Formula, Symmetry, System, Functional, Remark, Result, observed
Hf3FeN (hafnium iron nitride), Cmcm, "gallium substituting for iron (Ga_Fe), sublattice concentration 1/6", HSE06, doubtful: it includes the strain energy of another functional's geometry, substitution energy -1.57 eV, -
intermetallic Ti2NbAl9, Immm, "neutral missing titanium atom (v_Ti), relative to the pure elements, supercell of 36 atoms", PET-OMAD-S (machine-learned potential), -, formation energy 2.42 eV, -
intermetallic Ta4Ru3Al(1 1 0) surface, P4/mmm, thickness t = 10.6 Å, r²SCAN, -, density of states within about 0.2 eV of the Fermi level 0.516 states/eV per atom, -
GeO4Ti, -, "film, in (100) orientation,, slab thickness of about 9 Å, indexed in the ordered cell, Ti atoms nearest the surface replaced with Hf", HSE06, -, ionization energy 7.36 eV, -
intermetallic Ir2Co3Ag(11-20) surface, P3m1, thickness t = 5.3 Å, r²SCAN, -, work function 4.67 eV, -
O4SbTl(1 0 0) surface, Cmmm, thickness t = 6.9 Å, PBEsol, -, mean distance to the nearest neighbour 2.010 Å; distance between the film's outermost nuclei 6.948 Å; shortest distance between two atoms 1.902 Å, -
O8P2W, P-3m1, "atomically thin sheet, 1 monolayer", HSEsol, -, electron affinity 8.11 eV, -
intermetallic Pd2Au3In2, C2/m, -, PBEsol, -, volume 17.3 Å³/atom, -
InGaSe3 (indium gallium selenide), Cc, -, DD-r²SCANH, -, calculated band gap 1.95 eV, -
Hf3NbS8 (hafnium niobium sulfide), P-3m1, "phosphorus substituting for sulfur (P_S) (site 3 of 4), sublattice concentration 1/24", HSE06+D3(BJ), -, substitution energy 3.32 eV, -
HfCoSi (hafnium cobalt silicide), Pnma, "palladium substituting for cobalt (Pd_Co), sublattice concentration 1/8", PBEsol, -, density of states within about 0.4 eV of the Fermi level 0.683 states/eV per atom, -
intermetallic MgY2Cu2, P4/mbm, "neutral magnesium antisite on the yttrium site (Mg_Y), relative to the pure elements, supercell of 30 atoms", PBEsol, -, formation energy 0.59 eV, -
Pb2SSe3Sn2(1 1 0) surface, P4mm, thickness t = 9.0 Å, PBEsol, -, surface energy 0.29 J/m2, -
Hf4VN4 (hafnium vanadium nitride), I4/m, "(1 1 0) facet, thickness t = 9.8 Å", HSE06, -, density of states within about 0.2 eV of the Fermi level 0.300 states/eV per atom, -
AgC2N3, Pnma, "Te substituting for Ag, 1 in 8", DSH, "doubtful: the run may have ended in a false, metastable or unconverged electronic or spin state", calculated widest gap near the Fermi level 3.426 eV; calculated gap between filled and empty levels 0.000 eV; largest spin moment on one atom 0.510 μB, -
LaOPZn(1 0 1) surface, P4/nmm, thickness t = 10.9 Å, r²SCAN, -, calculated smallest direct gap 1.330 eV, bulk LaOPZn (P4/nmm): band gap = 1.5 eV (approximate)
fergusonite NbO4Y, -, "calcium substituting for niobium (Ca_Nb), sublattice concentration 1/8", optPBE-vdW, -, net spin moment of the cell 2.999 μB; largest spin moment on one atom 0.544 μB, -
μ-Fe7W6(10-11) surface, -, thickness t = 8.0 Å, PBEsol, -, net magnetic moment 0.49 μB/atom, -
bcc Nb, -, "substitutional palladium (Pd_Nb), sublattice concentration 1/32", HSE12s, -, density of states within about 0.4 eV of the Fermi level 1.161 states/eV per atom, -
L1₂-ordered AgPt3(3 1 1) surface, -, thickness t = 3.6 Å, optB88-vdW, doubtful, density of states within about 0.2 eV of the Fermi level 1.310 states/eV per atom, -
intermetallic PdAuAl4, P4/mmm, -, MACE-MPA-0 (machine-learned potential), -, formation energy -0.54 eV/atom, -
TlIn4I5 (thallium indium iodide), Immm, "neutral missing iodine atom (v_I) (site 1 of 3), relative to the pure elements, supercell of 30 atoms", vdW-DF-C09, doubtful: it includes the strain energy of another functional's geometry, formation energy 3.38 eV, -
Ti5O2, -, "(001) film, about 8 Å thick", BEEF-vdW, -, work function 3.27 eV, -
Cr3As (chromium arsenide), Pm-3n, "neutral carbon in an interstitial position (C_i), relative to the pure elements, supercell of 32 atoms", SevenNet-l3i5 (machine-learned potential), -, formation energy 3.39 eV, -
intermetallic Ba2CoNiGa4, P-1, -, HSE06, doubtful: it includes the strain energy of another functional's geometry, energy of mixing from BaNiGa2 and BaCoGa2 in the Cmcm structure -1.687 meV/atom, -
Ga3S4 (gallium sulfide), I4_1/amd, -, r²SCAN, -, density of states within about 0.4 eV of the Fermi level 0.263 states/eV per atom, -
Al3CuGe2Sc2Y(0 1 0) surface, Amm2, thickness t = 17.7 Å, PBEsol, -, surface energy 1.33 J/m2, -
CdGe2O5, P-1, "(100) surface, 9.7 Å film", HSE06, -, calculated band gap 3.42 eV, -
intermetallic Ta3VCu2, Amm2, -, r²SCAN, -, volume 15.2 Å³/atom, -
NbVB (niobium vanadium boride), I4/mmm, "(1 0 0) facet, thickness t = 9.9 Å", SCAN+rVV10, -, work function 4.09 eV, -
rock-salt PbTe, -, "platinum substituting for lead (Pt_Pb), sublattice concentration 1/16", SCAN+rVV10, "doubtful: the moment doesn't fit the electron count, so bands are partly filled on this k-mesh", net spin moment of the cell 0.500 μB; largest spin moment on one atom 0.121 μB, -
intermetallic Au3Cu(1 0 0) surface, I4/mmm, thickness t = 5.9 Å, HSE12s, -, work function 4.76 eV, -